Computed values

Cu2B2S3Se (Pc), +3% uniaxial strain along [100]; DFT (PBEsol); median energy of the optical transitions: 4.898 eV; energy relative to the unstrained cell: 6.562 meV/atom; uniaxial stress, positive in tension: 4.983 GPa
Li4SnSiS6 (P1), +4.5% uniaxial deformation along [100]; DFT (PBEsol); median energy of the optical transitions: 6.147 eV; energy relative to the unstrained cell: 5.444 meV/atom; uniaxial stress, positive in tension: 2.019 GPa